Q: What does PBE0-D3(BJ)//ωB97X-D3(BJ) give for the gas-phase dissociative ionization e⁻ + CF2=CH → CF2 + CH⁺ + 2 e⁻ (parent molecule: 2,2-difluorovinyl radical) (remark: not checked against measurements)?
A: The thermochemical threshold at 0 K is 16.28 eV.

Q: What does TASK give for amorphous In-Ga-Zn-O (In:Ga:Zn = 2:2:1) (remark: a learned potential made the glass; not checked against measurements)?
A: The mean effective mass of electrons is 0.294 mₑ.